Simulation summary

amorphous SiOₓ (x = 1.5) containing one interstitial Ir atom, charge -1, Fermi level at mid-gap, mean over cells' lowest sites; DFT-r2SCAN (remark: not checked against measurements; the glass is a bond-switching model); E$_{sol}$ vs. bulk Ir 1.18 eV; solution energy relative to a free iridium atom -5.93 eV
Ni_i in amorphous Ta$_2$O$_5$, charge +3, Fermi level at mid-gap, mean over cells' lowest sites; DD-PBE0 on r2SCAN geometries (remark: not checked against measurements; a learned potential made the glass); solution energy relative to a free nickel atom -3.49 eV
CoSi$_2$ (cobalt disilicide) (space group Fm$\bar{3}$m, no. 225), hafnium dopant on a cobalt site, rich limits set by the pure elements or spontaneous vacancies, ignoring other compounds; PBEsol on r2SCAN geometries (remark: not checked against measurements); solution energy of Hf under Co-rich conditions, relative to bulk Hf 3.20 eV; solution energy of Hf under Si-rich conditions, relative to bulk Hf 1.46 eV
Ru_i in amorphous La$_2$Hf$_2$O$_7$, charge 0, mean over cells' lowest sites; PBEsol on r2SCAN geometries (remark: not checked against measurements; a learned potential made the glass); E$_{sol}$ vs. bulk Ru 2.76 eV; solution energy relative to a free ruthenium atom -5.01 eV
an extra Rh atom in amorphous LaAlO3, charge +3, Fermi level at mid-gap, mean over cells' lowest sites; PBEsol on r2SCAN geometries (remark: not checked against measurements; a learned potential made the glass); E$_{sol}$ vs. bulk Rh 3.45 eV; solution energy relative to a free rhodium atom -3.22 eV
WC (tungsten carbide) (space group P$\bar{6}$m2, no. 187), chromium dopant on a tungsten site; DFT-r2SCAN (remark: not checked against measurements); defect formation energy of dissolved Cr, chemical potentials fixed by bulk Cr and bulk W 1.04 eV
WN (tungsten mononitride) (space group Pm$\bar{3}$m, no. 221), germanium dopant on a nitrogen site, rich limits set by the pure elements or spontaneous vacancies, ignoring other compounds; PBEsol on r2SCAN geometries (remark: not checked against measurements); solution energy of Ge under W-rich conditions, relative to bulk Ge 3.65 eV; solution energy of Ge under N-rich conditions, relative to bulk Ge 4.74 eV
HfN (hafnium nitride) (space group Fm$\bar{3}$m, no. 225), germanium dopant on a nitrogen site, rich limits set by the pure elements or spontaneous vacancies, ignoring other compounds; DFT-r2SCAN (remark: not checked against measurements); solution energy of Ge under Hf-rich conditions, relative to bulk Ge 3.01 eV; solution energy of Ge under N-rich conditions, relative to bulk Ge 3.90 eV
Ta$_2$AlC (space group P6$_3$/mmc, no. 194), zinc dopant on a tantalum site; DFT-r2SCAN (remark: not checked against measurements); defect formation energy of dissolved Zn, chemical potentials fixed by bulk Zn and bulk Ta 2.68 eV
IrSi (iridium monosilicide) (space group Pnma, no. 62), platinum dopant on an iridium site, rich limits set by the pure elements or spontaneous vacancies, ignoring other compounds; DFT-r2SCAN (remark: not checked against measurements); solution energy of Pt under Ir-rich conditions, relative to bulk Pt -0.28 eV; solution energy of Pt under Si-rich conditions, relative to bulk Pt -1.75 eV
Fe (iron) (space group Im$\bar{3}$m, no. 229), Cl bound to a monovacancy, ferromagnetic, Cl next to 14 Fe, including the vacancy's formation, Cl taken from Cl2 gas; r2SCAN on rescaled RPBE geometries (remark: not checked against measurements; this functional tends to overestimate metals' moments); solution energy without ZPE correction 1.57 eV; solution energy including RPBE zero-point energy 1.56 eV
a-La$_2$Si$_2$O$_7$, one H2 molecule, at one cell's lowest site, centred 2.95 Å from the nearest atom of the undisturbed glass, closest contact H to O 2.68 Å; rev-vdW-DF2 on r2SCAN+rVV10 geometries (remark: not checked against measurements; a learned potential made the glass); ΔE$_{sol}$ (free gas → dissolved state, negative if exothermic) -0.21 eV